crystal & space group & case & method & result \\
\hline
Al7Ta & Fm-3m, cubic & neutral aluminum-site vacancy (VAl) (next to 12 Al), 64-atom cell & HSEsol & average DOS within approximately ±0.4 eV of the Fermi level 0.522 states/eV per atom \\
FeO6Sn2Zn & R3, rhombohedral & substitutional cobalt on the iron site (CoFe), 1 in 4 & DFT-PBEsol & average DOS within approximately ±0.4 eV of the Fermi level 0.361 states/eV per atom; spin polarisation in the vicinity of the Fermi level -95.58 %; total spin magnetic moment of the cell 15.47 μ_B; largest atomic spin magnetic moment 3.562 μ_B \\